First-principles data

DFT (r2SCAN) predicts that migration of Mg along a Σ3 [1-10](112) symmetric tilt grain boundary in fcc-Rh (remark: this method missed its lab check) has a Mg_Rh–V_Rh pair migration barrier along [1-10] of 1.36 eV, a Mg_Rh–V_Rh pair migration barrier along [11-1] of 1.49 eV, an E_m(Mg_i) along [1-10], interstitial or interstitialcy of 0.68 eV and an E_m(Mg_i) along [11-1], interstitial or interstitialcy of 0.68 eV.